{"formula": "Ta₂ZrSi₆", "sg": "C222", "xc": "MACE-MPA-0 (machine-learned potential)", "energy of formation [eV per atom]": -0.48}
{"formula": "GeSi9", "sg": "R3m", "xc": "DFT (PBEsol)", "remark": "doubtful: it includes the strain energy of another functional's geometry", "energy of formation [eV per atom]": 0.01}
{"formula": "Ta₂WMoC₄", "sg": "Amm2", "xc": "DFT (PBEsol)", "energy of formation [eV per atom]": -0.24}
{"formula": "CrTeO₄F", "sg": "C2/c", "xc": "PBE+U", "energy of formation [eV per atom]": -1.83}
{"formula": "ZrTiS4", "sg": "P21/m", "xc": "MACE-MPA-0+D3(BJ) (machine-learned potential)", "energy of formation [eV per atom]": -1.46}
{"formula": "InB2N3", "sg": "P-6m2", "xc": "rev-vdW-DF2", "energy of formation [eV per atom]": 0.97}
{"formula": "Ga₄AlPAs₄", "sg": "I4̄m2", "xc": "SevenNet-l3i5 (machine-learned potential)", "energy of formation [eV per atom]": -0.39}
{"formula": "Sn2Pb4Se3Te3", "sg": "Cm", "xc": "DFT (PBEsol)", "energy of formation [eV per atom]": -0.41}
{"formula": "ScIn₂GaO₆", "sg": "R3", "xc": "DFT-LDA", "energy of formation [eV per atom]": -2.48}
{"formula": "Al₄B₂N₃P₃", "sg": "P3m1", "xc": "rev-vdW-DF2", "energy of formation [eV per atom]": -0.50}
{"formula": "HfGeO₄", "sg": "I4̄m2", "xc": "DFT (PBE)", "energy of formation [eV per atom]": -2.44}
{"formula": "AgTiS₂", "sg": "C2/m", "xc": "MACE-MPA-0 (machine-learned potential)", "energy of formation [eV per atom]": -0.91}
{"formula": "Ba₇Cr₂Al₂Ge₉", "sg": "Fmm2", "xc": "DFT (PBE)", "energy of formation [eV per atom]": -0.41}
{"formula": "HfNi₃", "sg": "P6₃/mmc", "xc": "DFT (PBEsol)", "energy of formation [eV per atom]": -0.54}
{"formula": "V5Fe4Zn3O16", "sg": "P-4m2", "xc": "PBE+U", "energy of formation [eV per atom]": -2.06}
{"formula": "YScGa₆N₈", "sg": "C2/m", "xc": "SevenNet-0 (machine-learned potential)", "energy of formation [eV per atom]": -0.49}
{"formula": "Pb₂ZrSnO₆", "sg": "P4mm", "xc": "vdW-DF-C09", "energy of formation [eV per atom]": -2.15}
{"formula": "HfZrO4", "sg": "I-4m2", "xc": "DFT-LDA", "energy of formation [eV per atom]": -3.88}
{"formula": "CuNi₂AuSn₂", "sg": "P3̄m1", "xc": "PET-OMat-S (machine-learned potential)", "energy of formation [eV per atom]": -0.07}
{"formula": "HgMg₃S₂Se₂", "sg": "P3m1", "xc": "DFT (PBEsol)", "energy of formation [eV per atom]": -1.00}
{"formula": "MgPb₃ZnTe₅", "sg": "Cm", "xc": "optB86b-vdW", "remark": "doubtful: it includes the strain energy of another functional's geometry", "energy of formation [eV per atom]": -0.41}
{"formula": "BeHg₂Zn₂Te₅", "sg": "R3m", "xc": "DFT (PBE)", "energy of formation [eV per atom]": -0.26}
{"formula": "β-GeTe", "xc": "rev-vdW-DF2", "energy of formation [eV per atom]": -0.09, "lab value": "GeTe (R3m): formation enthalpy = -7.8 kcal/mol (298 K)"}
{"formula": "Mn₂PtPd", "sg": "Pmmm", "xc": "optB86b-vdW", "remark": "doubtful: it includes the strain energy of another functional's geometry", "energy of formation [eV per atom]": -0.28}